r²SCAN run on low-density a-InGaZnO4 (ρ = 5.53 g/cm³), In atom (with a share of the trapped electrons; neighbours O at 2.07, 2.21, 2.29 and 2.32 Å; nearest metal Zn at 2.80 Å; 1.55 Å from the defect) at an O vacancy (charge 0; the missing O was bonded to 2 In and 2 Zn; nearest metals In at 1.6 Å, In at 1.9 Å, Zn at 2.4 Å, Zn at 3.1 Å and Ga at 3.6 Å) (remark: such values missed their lab check, which had only other elements; a learned potential made the glass) finished: ¹¹⁵In NQCC (C_Q) = -288 MHz, EFG asymmetry parameter η = 0.43